DFT results

[LDA] GaAl₃As₃Sb in P3m1, V_As× (next to 3 Al and 1 Ga), 32-site supercell (remark: doubtful: the moment doesn't fit the electron count, so bands are partly filled on this k-mesh): total spin moment per cell = 0.664 μB, largest atomic spin magnetic moment = 0.049 μB
[r2SCAN+rVV10] RhNi₃ in Pm3̄m: D(E) averaged from about 0.2 eV below to about 0.2 eV above E_F = 1.183 states/eV per atom, mean carrier speed at the Fermi energy = 3.115 10⁵ m/s, spin polarisation in the vicinity of the Fermi level = -68.24 %, largest atomic spin magnetic moment = 0.931 μB